the second intermediate in the aqueous cleavage of the Si-Sn bond of SiF3-SnH3 (a cluster model of SiGeSn) by OH⁻, 3 further explicit waters, etchant at 1 mol/L, associative path; at this point: with the bond broken and a new group on the center
functional: ωB97M-V/SMD//B3LYP-D4
central Si atomic charge (IAO): 2.11 e
leaving Sn atom charge (IAO): -0.15 e
Si-O Wiberg bond order (new bond): 0.90

the second intermediate in the aqueous cleavage of the Si-Si bond of Si(SiH3)2(OH)-SiH3 (a cluster model of silicon) by HF2⁻, 4 further explicit waters, etchant at 1 mol/L, associative path; at this point: with the bond broken and a new group on the center
functional: ωB97M-V/SMD//B3LYP-D4
central Si atomic charge (IAO): 1.10 e
leaving Si atom charge (IAO): -0.23 e
Si-F Wiberg bond order (new bond): 0.57

second intermediate in the aqueous cleavage of the Si-Si bond of SiH2-SiH2 in the ring SiH2(SiH2)5 (a cluster model of amorphous silicon) by OH⁻, 3 further explicit waters, etchant at 1 mol/L, associative path; at this point: with the bond broken and a new group on the center
functional: ωB97M-V/SMD//B3LYP-D4
central Si atomic charge (IAO): 0.85 e
leaving Si atom charge (IAO): -0.30 e
Si-O Wiberg bond order (new bond): 0.74

third transition state in the aqueous cleavage of the Si-Si bond of Si(OH)3-SiH3 (a cluster model of silicon) by OH⁻ with N(CH3)4⁺, 3 further explicit waters, etchant at 1 mol/L, its parts already together, associative path; at this point: H transfer
functional: ωB97M-V/SMD//B3LYP-D4
central Si atomic charge (IAO): 1.91 e
leaving Si atom charge (IAO): -0.07 e

second intermediate in the aqueous cleavage of the Si-Ge bond of SiH2(GeH3)-GeH3 (a cluster model of SiGe) by OH⁻ with N(CH3)4⁺, 3 further explicit waters, etchant at 1 mol/L, its parts already together, associative path; at this point: with the bond broken and a new group on the center
functional: ωB97M-V/SMD//B3LYP-D4
central Si atomic charge (IAO): 0.89 e
leaving Ge atom charge (IAO): -0.43 e
Si-O Wiberg bond order (new bond): 0.76

fourth transition state in the aqueous cleavage of the Si-Si bond of SiH3-SiH3 (a cluster model of silicon) by HF2⁻, 3 further explicit waters, etchant at 1 mol/L, associative path; at this point: 2 H transfers
functional: ωB97M-V/SMD//B3LYP-D4
central Si atomic charge (IAO): 1.11 e
leaving Si atom charge (IAO): -0.19 e

the third transition state in the aqueous cleavage of the Si-Si bond of Si(SiH3)2F-SiH3 (a cluster model of silicon) by OH⁻, 3 further explicit waters, etchant at 1 mol/L, associative path; at this point: H transfer
functional: ωB97M-V/SMD//B3LYP-D4
central Si atomic charge (IAO): 1.10 e
leaving Si atom charge (IAO): -0.06 e

second intermediate in the aqueous cleavage of the Si-Si bond of Si(SiH3)(OH)2-SiH3 (a cluster model of silicon) by NH3, 3 further explicit waters, etchant at 1 mol/L, associative path; at this point: with the bond broken and a new group on the center
functional: ωB97M-V/SMD//B3LYP-D4
central Si atomic charge (IAO): 1.47 e
leaving Si atom charge (IAO): -0.26 e
Si-N Wiberg bond order (new bond): 0.57